First-principles data

DFT (LDA) gives InAl4AsSb4(11-20) (space group R3m) (film 4.3 angstroms in thickness) an electron affinity (EA) of 3.8 eV. DFT (PBEsol) predicts that a neutral vacant Si site (site 3 of 5) in Ge4Si7C (space group R3) (24-atom cell, chemical potentials of the pure elements) has a formation energy of 1.8 eV. DFT (r2SCAN) gives the (100) surface of CaHfS3 (space group Pnma) (3.5 Å film) a surface energy of 1.1 J/m². vdW-DF3-opt2 gives a two-dimensional (2D) nanosheet of HfZrNbS6 (space group P312) (2L) a DOS near EF (about ±0.2 eV) of 0.503 states/eV per atom.